Simulation summary

We ran HSE06 on the (010) face of cesium beryllium oxide (Cs2BeO2) in C2/m, No. 12 (d_slab = 11.7 Å) and found that its calculated smallest direct gap is 2.918 eV.
When the (001) surface of orthorhombic CaTiO3 in Pnma (10.7 Å film) is calculated with HSEsol, the calculated smallest direct gap is 4.182 eV. In the lab, bulk CaTiO3 (orthorhombic perovskite, Pnma) shows a smallest direct gap of 3.5 eV (Gamma-Gamma, approximate).
When ordered Hg0.5Zn0.5S in Pmn21, No. 31 is calculated with HSE06, the calculated smallest direct gap is 1.474 eV.
When CuSnSbSe3 in P21/m, No. 11 is calculated with HSE06, the calculated smallest direct gap is 0.864 eV and the hole mass (harmonic mean over directions) is 0.297 m_e.